In3Al2Sb5 (Cm) by DFT (r2SCAN) → calculated widest gap near the Fermi level 0.753 eV, calculated gap between filled and empty levels 0.753 eV
TaTi3C2As2 (#156), nitrogen substituting for carbon (N_C) (next to 6 Ti), site fraction 1/8 by OFR2 (remark: doubtful: it includes the strain energy of another functional's geometry) → substitution energy -1.82 eV
NiLi2O3 (#12), cobalt substituting for nickel (Co_Ni), site fraction 1/12 by DFT (r2SCAN) → calculated widest gap near the Fermi level 0.756 eV, calculated gap between filled and empty levels 0.756 eV
Al6GaAs6Sb (#160), neutral missing aluminum atom (V_Al) (site 5 of 6), 42 atoms per supercell by DFT (r2SCAN) (remark: doubtful: the moment doesn't fit the electron count, so bands are partly filled on this k-mesh) → net spin moment of the cell 2.11 μB, largest spin moment on one atom 0.304 μB
Ta4GeSi(101) surface (#124), 3.9 Å thick by rev-vdW-DF2 → work function 4.48 eV
AmCl3(0001) surface (#176), 4.1 Å thick by DFT (r2SCAN) → magnetic moment 1.50 μB per atom
Cd5S2Se3(100) surface (#119), 4.2 Å thick by DFT-PBEsol → surface energy 0.31 J/m²
LiBH4 phase III, neutral missing lithium atom (V_Li), 48 atoms per supercell by DD-PBE0 (remark: doubtful) → net spin moment of the cell 1 μB